Computed values

Within transition-state theory on r2SCAN+rVV10, the reaction Si2H6(g) + H* → Si2H5* + H2(g) (exchange with a surface group; the molecule's Si atom gives one of its own H atoms to the leaving group, and takes the surface's) at a surface Ge atom next to Ge on H-covered Si(001)-2×1 (surface cell area 2.36 nm²) (remark: not checked against measurements) is found to have a log10 r (r in s⁻¹ per free site), from the gas phase at 1 Torr and 400 °C of -10.3, a log10 r (r in s⁻¹ per free site), from the gas phase at 1 Torr and 600 °C of -7.0, a log10 r (r in s⁻¹ per free site), from the gas phase at 1 Torr and 800 °C of -4.9, a log10 r (r in s⁻¹ per free site), from the gas phase at 1 Torr and 1000 °C of -3.5, a log10 of the rate coefficient in s⁻¹ for crossing the barrier out of the adsorbed state at 400 °C of -1.9 and a log10 of the rate coefficient in s⁻¹ for crossing the barrier out of the adsorbed state at 600 °C of 1.7. Within transition-state theory on rev-vdW-DF2//r2SCAN+rVV10, the etch step (*Si)GeH(OH)2 + H2O(g) → *SiH + GeH(OH)3(g) (H2O breaking the last Ge-Si back bond) on Si(111) capped by a monolayer of H, one on each topmost Si (surface unit cell of 1.15 nm²) (remark: r2SCAN+rVV10 missed its lab check on barriers) is found to have a log10 r (r in s⁻¹ per free site) from the gas phase at 1 Torr, 25 °C of -21.3, a log10 r (r in s⁻¹ per free site) from the gas phase at 1 Torr, 250 °C of -11.4, a log10 r (r in s⁻¹ per free site) from the gas phase at 1 Torr, 600 °C of -6.0, a log10 of the unimolecular rate constant in s⁻¹ at 25 °C, adsorbed state to transition state of -15.9, a log10 of the unimolecular rate constant in s⁻¹ at 250 °C, adsorbed state to transition state of -3.9 and a log10 of the unimolecular rate constant in s⁻¹ at 600 °C, adsorbed state to transition state of 2.5. Within transition-state theory on r2SCAN+rVV10, the etch step (*O)SiF3 + COF2(g) → *OCOF + SiF4(g) (COF2 breaking the last Si-O back bond; once the site has reacted with 2 HF) on α-cristobalite SiO2(101) slab terminated by 4.9 single Si–OH groups per nm² of surface (1.63 nm² supercell) (remark: this method missed its lab check on barriers) is found to have a log₁₀ of the barrier-crossing rate (s⁻¹ per free site) from the gas phase at 25 °C and 1 Torr of -32.0, a log₁₀ of the barrier-crossing rate (s⁻¹ per free site) from the gas phase at 250 °C and 1 Torr of -18.9, a log₁₀ of the barrier-crossing rate (s⁻¹ per free site) from the gas phase at 600 °C and 1 Torr of -11.7, a common logarithm of the rate coefficient in s⁻¹ for crossing the barrier from the adsorbed state at 25 °C of -27.2, a common logarithm of the rate coefficient in s⁻¹ for crossing the barrier from the adsorbed state at 250 °C of -11.7 and a common logarithm of the rate coefficient in s⁻¹ for crossing the barrier from the adsorbed state at 600 °C of -3.4. The reaction SiHCl3(g) → SiHCl2* + Cl* (dissociative adsorption) at the two atoms of one dimer (bare Si and bare Si) on otherwise H-covered Si(001)-2×1, with one C atom just under the site (2.36 nm² cell) was studied in transition-state theory on HSE06-D3(BJ)//r2SCAN+rVV10 (remark: r2SCAN+rVV10 missed its lab check on barriers), where its log10 r (r in s⁻¹ per free site), from the gas phase at 1 Torr and 400 °C equals 4.2, its log10 r (r in s⁻¹ per free site), from the gas phase at 1 Torr and 600 °C equals 3.6, its log10 r (r in s⁻¹ per free site), from the gas phase at 1 Torr and 800 °C equals 3.2, its log10 r (r in s⁻¹ per free site), from the gas phase at 1 Torr and 1000 °C equals 3.0, its log10 of the rate coefficient in s⁻¹ for crossing the barrier out of the adsorbed state at 400 °C equals 11.2 and its log10 of the rate coefficient in s⁻¹ for crossing the barrier out of the adsorbed state at 600 °C equals 11.3.